DFT results

formula  symmetry  functional  result
tetragonal Cu2 Pd1 Pt1  P4/mmm, tetragonal  DFT-r2SCAN  unsigned quadrupole coupling constant (QCC) of Cu 2.37 MHz; highest nuclear quadrupole resonance frequency of copper 1.19 MHz
orthorhombic CsNaMoO4·2H2O  P2_12_12_1, orthorhombic  DFT-r2SCAN  unsigned quadrupole coupling constant (QCC) of Na 1.51 MHz; highest nuclear quadrupole resonance frequency of sodium 0.872 MHz; principal EFG component V_zz at the Mo site 1.51 ×10²¹ V/m²; asymmetry parameter of the electric field gradient at Mo 0.93; unsigned quadrupole coupling constant (QCC) of Mo 0.802 MHz; highest nuclear quadrupole resonance frequency of molybdenum 0.214 MHz
orthorhombic In1 Rh1 Ru1 Sc1  Pmmm, orthorhombic  DFT-r2SCAN  unsigned quadrupole coupling constant (QCC) of Ru 41.0 MHz; highest nuclear quadrupole resonance frequency of ruthenium 11.8 MHz; principal EFG component V_zz at the Rh site -5.74 ×10²¹ V/m²; asymmetry parameter of the electric field gradient at Rh 0.10; principal EFG component V_zz at the In site -5.93 ×10²¹ V/m²; asymmetry parameter of the electric field gradient at In 0.78
SrMgAu10  Pmmm  DFT-r2SCAN  unsigned quadrupole coupling constant (QCC) of Mg 9.73 MHz; highest nuclear quadrupole resonance frequency of magnesium 2.80 MHz